With MACE-MPA-0 (machine-learned potential), we obtain for W2Pt2AlCu (P4mm) (1 + 1 superlattice) a bulk modulus of 192 GPa.
With PET-OMat-S (machine-learned potential), we obtain for Ca2HfTiSb4 (P21/m) (2 + 2 superlattice) a bulk modulus of 54 GPa.